Q: What does PBEsol give for the (11-20) surface of GaAl3As4 (P-3m1) (9.3 Å film)?
A: The surface energy γ is 0.72 J m⁻².

Q: What does PBEsol give for the (010) surface of Ge3SSeTe (Cm) (6.0 Å film) (remark: doubtful: it includes the strain energy of another functional's geometry)?
A: The surface energy γ is 0.38 J m⁻².